DFT results

* cubic GaSb(111)A with a hexagonal NdGa2(0001) overlayer, fit 3: r2SCAN+rVV10 (remark: this method failed a lab check: work of separation) work of separation 2.45 J/m²
* orthorhombic PtGe(001) with a cubic NbC(100) overlayer: r2SCAN+rVV10 work of separation 1.68 J/m², minimum distance across the interface d_min 2.02 Å, work function difference (NbC minus PtGe) -1.10 eV